DFT results

DFT (r2SCAN) gives a neutral nitrogen vacancy defect (Vac_N) (next to 5 Nb and 1 Ta) in ordered Ta0.25Nb0.75N in Imm2 (32-atom supercell, referenced to the pure elements) a formation enthalpy of 3.3 eV.